[LDA+U] CrHfF6 (I4/mmm, #139), without spin polarization: average volume per atom = 15.3 Å³/atom
[GFN1-xTB (tight binding)] Bi3SbSe2Te4 (Pm), -2% biaxial strain in the (010) plane: average volume per atom = 28.1 Å³/atom
[r2SCAN meta-GGA] Sb2TeO6 (Aea2): average volume per atom = 13.6 Å³/atom
[HSE06 hybrid DFT] In2TeSe (Fmmm, #69), (010) biaxial strain, ε = -0.75%: average volume per atom = 30.8 Å³/atom